A Ga atom (neighbours O at 1.83, 1.84, 1.85 and 1.89 Å; nearest metal Ga at 3.03 Å; 5.36 Å from the defect) at an O vacancy holding one H (charge 0; as H on metal; the missing O was bonded to 1 In and 3 Ga; nearest metals Ga at 1.4 Å, Ga at 2.2 Å, In at 2.3 Å, Ga at 2.7 Å and Ga at 3.3 Å) in amorphous In-Ga-O with In:Ga = 1:2 was studied in r2SCAN meta-GGA (remark: not checked against measurements; a learned potential made the glass; it may ionize in a larger cell; this method's Ga and In couplings were 30 to 70% too small in two measured radicals; the isotropic part lacks core polarization; this form is never the stable one in HSE06), where its Ga-69 isotropic HFCC equals 118 MHz, its ⁶⁹Ga hyperfine tensor eigenvalue closest to zero equals 115 MHz, its intermediate-magnitude principal value of the ⁶⁹Ga hyperfine tensor equals 115 MHz and its largest-magnitude principal component of the gallium-69 hyperfine interaction equals 124 MHz.

The metal with the most spin at an O vacancy holding one H (charge 0; with one electron trapped on metals) in amorphous InGaZnO4 with a low mass density of 4.75 g cm⁻³ was studied in LAK on r2SCAN geometries (remark: not checked against measurements; a learned potential made the glass; the isotropic part lacks core polarization; such forms are almost never the stable ones; most sites may ionize in a larger cell), where its mean isotropic ⁶⁹Ga HFC over 5 sites where that is Ga equals 2577 MHz, its minimum ⁶⁹Ga A_iso over 5 sites where that is Ga equals 1703 MHz, its isotropic ⁶⁹Ga hyperfine coupling, highest of 5 sites where that is Ga equals 4351 MHz and its site-to-site 1σ variation in the isotropic hyperfine coupling of ⁶⁹Ga over the 5 sites where that is Ga equals 1050 MHz.

A Ga atom (neighbours O at 1.84, 1.84 and 1.86 Å; H at 1.56 Å; nearest metal Ga at 3.04 Å; 1.56 Å from the defect) at an O vacancy holding one H (charge 0; as H on metal; the missing O was bonded to 4 Ga; nearest metals Ga at 1.7 Å, Ga at 2.2 Å, Ga at 2.2 Å, Ga at 2.3 Å and Ga at 3.4 Å) in amorphous Ga2O3 was studied in LAK on r2SCAN geometries (remark: not checked against measurements; a learned potential made the glass; the isotropic part lacks core polarization; this form is never the stable one in HSE06), where its Ga-69 isotropic HFCC equals 160 MHz, its ⁶⁹Ga hyperfine tensor eigenvalue closest to zero equals 151 MHz, its intermediate-magnitude principal value of the ⁶⁹Ga hyperfine tensor equals 152 MHz and its largest-magnitude principal component of the gallium-69 hyperfine interaction equals 176 MHz.